First-principles data

## monoclinic Pd6AuZn in C2/m
r²SCAN results
unscreened Drude ħω_p: 4.51 eV
lowest bare plasma energy over all polarisations: 3.86 eV
plasmonic quality factor −ε1/ε2 at 633 nm: 0.55
solar absorptivity of the opaque material: 32 %
VLT (10 nm film): 24 %
energy width ΔE of the hyperbolic window: 0.00 eV

## V12RuGe3 in Pmmm
r²SCAN results
unscreened Drude ħω_p: 2.29 eV
lowest bare plasma energy over all polarisations: 2.11 eV
ħω of the lowest plasmon: 20.51 eV
plasmonic quality factor −ε1/ε2 at 633 nm: 0.19
solar absorptivity of the opaque material: 35 %
VLT (10 nm film): 15 %

## orthorhombic BaIrZn2 in Cmcm
r²SCAN results
unscreened Drude ħω_p: 4.00 eV
lowest bare plasma energy over all polarisations: 2.78 eV
ħω of the lowest plasmon: 10.32 eV
plasmonic quality factor −ε1/ε2 at 633 nm: 0.29
solar absorptivity of the opaque material: 44 %
VLT (10 nm film): 32 %

## tetragonal Zr2CuGa2 in P4/mbm
r²SCAN results
unscreened Drude ħω_p: 2.71 eV
lowest bare plasma energy over all polarisations: 2.30 eV
ħω of the lowest plasmon: 14.79 eV
solar absorptivity of the opaque material: 46 %
VLT (10 nm film): 23 %
energy width ΔE of the hyperbolic window: 0.00 eV

## tetragonal CuTe in P4/nmm
r²SCAN+rVV10 results
unscreened Drude ħω_p: 4.86 eV
lowest bare plasma energy over all polarisations: 3.80 eV
ħω of the lowest plasmon: 2.49 eV
energy width of the transparent range above the plasmon: 0.00 eV
plasmonic quality factor −ε1/ε2 at 633 nm: 1.5
solar absorptivity of the opaque material: 41 %

## In8Ga2Sn in C2/m
r²SCAN results
unscreened Drude ħω_p: 7.51 eV
lowest bare plasma energy over all polarisations: 7.23 eV
ħω of the lowest plasmon: 11.59 eV
plasmonic quality factor −ε1/ε2 at 633 nm: 2.2
solar absorptivity of the opaque material: 11 %
VLT (10 nm film): 13 %

## tetragonal LaCr2C2 in I4/mmm
r²SCAN results
unscreened Drude ħω_p: 3.38 eV
lowest bare plasma energy over all polarisations: 2.00 eV
ħω of the lowest plasmon: 12.41 eV
plasmonic quality factor −ε1/ε2 at 633 nm: 0.26
solar absorptivity of the opaque material: 46 %
VLT (10 nm film): 33 %

## La2Cu2Au in C2/m
r²SCAN results
unscreened Drude ħω_p: 3.17 eV
lowest bare plasma energy over all polarisations: 2.69 eV
ħω of the lowest plasmon: 11.39 eV
plasmonic quality factor −ε1/ε2 at 633 nm: 0.79
solar absorptivity of the opaque material: 36 %
VLT (10 nm film): 40 %

## Sr2Pt6SiB in R-3m
r²SCAN results
unscreened Drude ħω_p: 3.42 eV
lowest bare plasma energy over all polarisations: 2.90 eV
ħω of the lowest plasmon: 12.28 eV
plasmonic quality factor −ε1/ε2 at 633 nm: 0.13
solar absorptivity of the opaque material: 43 %
VLT (10 nm film): 26 %

## NiRh7 in Fm-3m
r²SCAN results
unscreened Drude ħω_p: 8.29 eV
ħω of the lowest plasmon: 8.95 eV
plasmonic quality factor −ε1/ε2 at 633 nm: 1.2
solar absorptivity of the opaque material: 17 %
VLT (10 nm film): 12 %
mean ε2 over 800–2500 nm (interband only, no Drude term): 65

## hexagonal Y2RuIn3 in P63/mmc
r²SCAN results
unscreened Drude ħω_p: 2.11 eV
lowest bare plasma energy over all polarisations: 1.98 eV
ħω of the lowest plasmon: 13.04 eV
solar absorptivity of the opaque material: 46 %
VLT (10 nm film): 24 %
energy width ΔE of the hyperbolic window: 0.00 eV

## MgTi3Rh4 in R-3m
r²SCAN results
unscreened Drude ħω_p: 3.67 eV
lowest bare plasma energy over all polarisations: 3.45 eV
ħω of the lowest plasmon: 10.75 eV
solar absorptivity of the opaque material: 47 %
VLT (10 nm film): 23 %
energy width ΔE of the hyperbolic window: 0.00 eV